Computed values

Task: estimate the RPBE//r2SCAN+rVV10 result for the reaction SiMe3(NMe2) → SiMe3* + NMe2* (SiMe3(NMe2) = (dimethylamino)trimethylsilane) on clean (0001) surface of ruthenium (1.01 nm² of surface per supercell) (remark: not checked against measurements).
Answer: energy change from isolated reactants to adsorbed products, surface annealed 0.42 eV